When the (11-20) face of CaAl2Si2 (calcium aluminum silicide) (P-3m1, #164) (8.3 Å film) is calculated with PBE+D4, the electron affinity is 3.5 eV. We ran r2SCAN meta-GGA on a neutral O vacancy defect (VO) (site 1 of 4) in Mg4HfTiO8 (magnesium hafnium titanium oxide) (P222_1, #17) (28-atom cell, from the pure elements) and found that its defect formation energy is 7.2 eV.